Task: estimate the optB88-vdW//r2SCAN+rVV10 result for the reaction MoO2Cl2 → MoO2Cl* + Cl* at a full inhibitor layer of aniline (bound by aniline → aniline*; 1.3 per nm²) on clean (111) surface of iridium (1.59 nm² of surface per supercell) (remark: not checked against measurements).
Answer: transition-state energy (relative to the separated reactants) -2.31 eV, shift of the transition-state energy by the inhibitor (inhibited less uninhibited surface, each at its best site) -0.50 eV and reaction energy (from the separated reactants to the adsorbed products) -2.53 eV

Task: estimate the r2SCAN+rVV10 result for the reaction Ru(EtCp)2 → C14H17Ru* + H* (by C-H scission; Ru(EtCp)2 = bis(ethylcyclopentadienyl)ruthenium) at a full inhibitor layer of aniline (bound by aniline + OH* → C6H6N* + H2O; 2.7 per nm²), less one molecule per cell, on amorphous MoO3 with 4.1 OH per nm² (a model of molybdenum's native oxide) (1.46 nm² cell) (remark: not checked against measurements; from a constrained structure, not a true saddle; one patch of a glass that a learned potential made).
Answer: transition-state energy (relative to the separated reactants) 0.24 eV, activation barrier (from the adsorbed state) 1.21 eV and shift of the transition-state energy by the inhibitor (inhibited less uninhibited surface, each at its best site) 0.19 eV

Task: estimate the rev-vdW-DF2//r2SCAN+rVV10 result for the reaction Ru(EtCp)* + H2 → RuH* + EtCpH on amorphous SiO2 with 4.1 OH per nm² after the reaction O-H* + Ru(EtCp)(NC4H4) → O-Ru(EtCp)* + pyrrole (1.45 nm² of surface per supercell) (remark: not checked against measurements; from a constrained structure, not a true saddle; one patch of a glass that a learned potential made; the precursor's own reaction is doubtful; the reference surface relaxed to a lower form; the slab has a lower form).
Answer: transition-state energy (relative to the separated reactants) 0.69 eV

Q: What does r2SCAN+rVV10 give for the reaction C4H9S* + NH3 → BuSH + NH2* at a full inhibitor layer of butanethiol (bound by BuSH → C4H9S* + ½ H2; 6.1 per nm²) on clean (110) surface of tungsten (1.48 nm² of surface per supercell) (remark: this method missed its lab check on layers' densities and losses)?
A: The transition-state energy (relative to the separated reactants) is 1.18 eV, the reaction energy (from the separated reactants to the adsorbed products) is 0.49 eV, the reaction energy (from the separated reactants to the separated products) is 1.70 eV and the desorption energy of the gaseous product is 1.21 eV.